Task: estimate the r2SCAN result for Pt2CoAl (space group I4/mmm).
Answer: elastic stiffness C11 312 GPa, elastic stiffness C12 176 GPa, elastic stiffness C13 164 GPa, elastic stiffness C33 315 GPa, elastic stiffness C44 101 GPa and elastic stiffness C66 155 GPa

Q: What does r²SCAN+rVV10 give for platinum(IV) sulfide (space group P63mc, No. 186)?
A: The elastic stiffness C11 is 189 GPa, the elastic stiffness C12 is 64.8 GPa, the elastic stiffness C13 is 22.0 GPa, the elastic stiffness C33 is 33.1 GPa and the elastic stiffness C44 is 14.9 GPa.

Task: estimate the r²SCAN+rVV10 result for PdPt2Bi4 (space group C2/m, No. 12).
Answer: elastic stiffness C44 26.2 GPa, elastic stiffness C55 30.3 GPa, elastic stiffness C66 27.8 GPa, elastic stiffness C15 -14.0 GPa, elastic stiffness C25 -1.0 GPa and elastic stiffness C35 5.8 GPa

Task: estimate the r2SCAN result for Pd5In (space group Cmmm).
Answer: elastic stiffness C44 74.8 GPa, elastic stiffness C55 68.5 GPa and elastic stiffness C66 78.4 GPa

Q: What does r2SCAN give for Sr2ZnCoO2Se2 (space group P3m1)?
A: The elastic stiffness C11 is 113 GPa, the elastic stiffness C12 is 51.8 GPa, the elastic stiffness C13 is 39.7 GPa, the elastic stiffness C33 is 87.4 GPa, the elastic stiffness C44 is 32.1 GPa and the elastic stiffness C14 is -0.5 GPa.

Q: What does r2SCAN give for CaPt (space group P63/mmc, No. 194)?
A: The elastic stiffness C11 is 97.7 GPa, the elastic stiffness C12 is 44.5 GPa, the elastic stiffness C13 is 55.0 GPa, the elastic stiffness C33 is 172 GPa and the elastic stiffness C44 is 29.9 GPa.

Task: estimate the r2SCAN result for LaRhZn11 (space group C2/m, No. 12).
Answer: elastic stiffness C11 160 GPa, elastic stiffness C12 62.5 GPa, elastic stiffness C13 61.8 GPa, elastic stiffness C22 160 GPa, elastic stiffness C23 72.5 GPa and elastic stiffness C33 147 GPa

Task: estimate the r²SCAN+rVV10 result for Ba2MnAs2 (space group Ibam, No. 72).
Answer: elastic stiffness C11 68.6 GPa, elastic stiffness C12 31.4 GPa, elastic stiffness C13 26.8 GPa, elastic stiffness C22 80.2 GPa, elastic stiffness C23 18.0 GPa and elastic stiffness C33 84.1 GPa

Q: What does r2SCAN give for TaFeP (space group Pnma, No. 62)?
A: The elastic stiffness C11 is 486 GPa, the elastic stiffness C12 is 206 GPa, the elastic stiffness C13 is 165 GPa, the elastic stiffness C22 is 444 GPa, the elastic stiffness C23 is 205 GPa and the elastic stiffness C33 is 483 GPa.

Task: estimate the r²SCAN+rVV10 result for (NH4)2Cu2P6O18·8H2O (space group P-1, No. 2).
Answer: elastic stiffness C11 81.8 GPa, elastic stiffness C12 22.2 GPa, elastic stiffness C13 19.9 GPa, elastic stiffness C22 60.4 GPa, elastic stiffness C23 26.5 GPa and elastic stiffness C33 70.5 GPa

Q: What does r2SCAN give for La4Rh2Ir (space group Fdd2)?
A: The elastic stiffness C11 is 63.1 GPa, the elastic stiffness C12 is 51.3 GPa, the elastic stiffness C13 is 50.8 GPa, the elastic stiffness C22 is 86.8 GPa, the elastic stiffness C23 is 48.2 GPa and the elastic stiffness C33 is 83.4 GPa.

Task: estimate the r²SCAN+U result for Zn2Mn(AsO4)2 (space group P-1, No. 2).
Answer: elastic stiffness C11 172 GPa, elastic stiffness C12 77.6 GPa, elastic stiffness C13 63.7 GPa, elastic stiffness C22 99.4 GPa, elastic stiffness C23 60.8 GPa and elastic stiffness C33 124 GPa

Q: What does r²SCAN+rVV10 give for Ba6Bi2SbAs (space group P21/c, No. 14)?
A: The elastic stiffness C11 is 34.4 GPa, the elastic stiffness C12 is 22.6 GPa, the elastic stiffness C13 is 17.3 GPa, the elastic stiffness C22 is 52.4 GPa, the elastic stiffness C23 is 17.4 GPa and the elastic stiffness C33 is 30.2 GPa.

Q: What does r2SCAN give for YPt9In2 (space group P4/mmm)?
A: The elastic stiffness C11 is 278 GPa, the elastic stiffness C12 is 170 GPa, the elastic stiffness C13 is 173 GPa, the elastic stiffness C33 is 278 GPa, the elastic stiffness C44 is 87.8 GPa and the elastic stiffness C66 is 82.6 GPa.

Q: What does r2SCAN give for Y2ScZrN4 (space group P2/m, No. 10)?
A: The elastic stiffness C44 is 155 GPa, the elastic stiffness C55 is 154 GPa, the elastic stiffness C66 is 146 GPa, the elastic stiffness C15 is -4.1 GPa, the elastic stiffness C25 is 2.7 GPa and the elastic stiffness C35 is -1.6 GPa.

Task: estimate the r²SCAN+rVV10 result for C18H16CoN6O2S2 (space group P-1).
Answer: elastic stiffness C44 9.3 GPa, elastic stiffness C55 14.0 GPa, elastic stiffness C66 4.0 GPa, elastic stiffness C14 -5.4 GPa, elastic stiffness C15 21.6 GPa and elastic stiffness C16 -7.0 GPa

Task: estimate the r2SCAN result for TiNb2Mo3 (space group Cmmm, No. 65).
Answer: elastic stiffness C11 259 GPa, elastic stiffness C12 204 GPa, elastic stiffness C13 155 GPa, elastic stiffness C22 257 GPa, elastic stiffness C23 156 GPa and elastic stiffness C33 314 GPa

Q: What does r2SCAN give for SrMnOS (space group Cmc21, No. 36)?
A: The elastic stiffness C44 is 21.7 GPa, the elastic stiffness C55 is 22.2 GPa and the elastic stiffness C66 is 41.8 GPa.

Q: What does r²SCAN+U give for Mg2MnVO6 (space group P1, No. 1)?
A: The elastic stiffness C44 is 75.1 GPa, the elastic stiffness C55 is 86.8 GPa, the elastic stiffness C66 is 94.1 GPa, the elastic stiffness C14 is -6.2 GPa, the elastic stiffness C15 is -25.9 GPa and the elastic stiffness C16 is 15.0 GPa.

Task: estimate the r²SCAN+U result for AgFe(SeO4)2 (space group C2/m, No. 12).
Answer: elastic stiffness C44 25.6 GPa, elastic stiffness C55 17.9 GPa, elastic stiffness C66 32.9 GPa, elastic stiffness C15 17.8 GPa, elastic stiffness C25 15.6 GPa and elastic stiffness C35 15.4 GPa

Q: What does r2SCAN give for Sc3Mn2Si3 (space group Cmcm, No. 63)?
A: The elastic stiffness C11 is 184 GPa, the elastic stiffness C12 is 72.2 GPa, the elastic stiffness C13 is 51.9 GPa, the elastic stiffness C22 is 162 GPa, the elastic stiffness C23 is 44.5 GPa and the elastic stiffness C33 is 212 GPa.

Q: What does r²SCAN+U give for Cr(BF4)2 (space group C2/c, No. 15)?
A: The elastic stiffness C44 is 13.0 GPa, the elastic stiffness C55 is 20.3 GPa, the elastic stiffness C66 is 3.0 GPa, the elastic stiffness C15 is 11.7 GPa, the elastic stiffness C25 is 0.9 GPa and the elastic stiffness C35 is 15.5 GPa.

Task: estimate the r²SCAN+rVV10 result for C6H16N2O6 (space group P21).
Answer: elastic stiffness C46 -1.8 GPa

Task: estimate the r2SCAN result for MnAlSi (space group I4mm, No. 107).
Answer: elastic stiffness C11 343 GPa, elastic stiffness C12 110 GPa, elastic stiffness C13 120 GPa, elastic stiffness C33 310 GPa, elastic stiffness C44 209 GPa and elastic stiffness C66 171 GPa